compound  system  theory  remark  result
the gas-phase ion-pair formation e⁻ + SnMe2(SiH3) → SnMe2⁺ + SiH3⁻ + e⁻  -  ωB97M-V//ωB97X-D3(BJ)  not checked against measurements  thermodynamic threshold energy at 0 K 7.86 eV
amorphous InGaZnO4 (cooled at 270 K/ps)  O atom (of a hydroxyl; neighbours Ga at 1.87 Å (which has 4 O), In at 2.26 Å (6 O); H at 0.983 Å; 0.98 Å from the defect) at interstitial H (charge +1; as a hydroxyl; nearest metals Ga at 2.4 Å, Ga at 2.6 Å, In at 2.7 Å, In at 2.8 Å and Ga at 2.9 Å)  r2SCAN with half a core hole  such values missed their lab check; a learned potential made the glass  O K-edge XAS onset shift vs. the same atom in the defect-free structure 2.22 eV; shift in the center of gravity of the O K-edge absorption relative to the same atom without the defect 1.49 eV